Calculated properties

## Ga3Ni3Zn (No. 166)
r2SCAN results
⟨ε2^inter⟩ (800–2500 nm): 16

## Cu2Sn2Th (No. 129)
r2SCAN results
⟨ε2^inter⟩ (800–2500 nm): 40

## AlAuPdZn (No. 216)
r2SCAN results
⟨ε2^inter⟩ (800–2500 nm): 6.3

## Hf2Pd9Zn (No. 123)
r2SCAN results
⟨ε2^inter⟩ (800–2500 nm): 16

## AlIr2LaTi (No. 119)
r2SCAN results
⟨ε2^inter⟩ (800–2500 nm): 36

## GaPd8 (No. 139)
r2SCAN results
⟨ε2^inter⟩ (800–2500 nm): 42

## BaCu5P3 (Cmcm)
r2SCAN results
⟨ε2^inter⟩ (800–2500 nm): 20

## Zr2CSe (R3m)
r2SCAN results
⟨ε2^inter⟩ (800–2500 nm): 30

## AgNSc2Y (No. 123)
r2SCAN results
⟨ε2^inter⟩ (800–2500 nm): 18

## Y6CTe3S2 (C2/m)
r2SCAN results
⟨ε2^inter⟩ (800–2500 nm): 11

## Ca5Sn3 (P63/mcm)
r2SCAN results
⟨ε2^inter⟩ (800–2500 nm): 12

## Ge2RhRuSr (No. 119)
r2SCAN results
⟨ε2^inter⟩ (800–2500 nm): 15

## Sc2Ni3Si5 (Ibam)
r2SCAN results
⟨ε2^inter⟩ (800–2500 nm): 37

## Ag4AsSe5 (No. 79)
r2SCAN results
⟨ε2^inter⟩ (800–2500 nm): 27

## MoNb4Sb4 (No. 87)
r2SCAN results
⟨ε2^inter⟩ (800–2500 nm): 37

## Y2IrPtGa4 (Amm2)
r2SCAN results
⟨ε2^inter⟩ (800–2500 nm): 23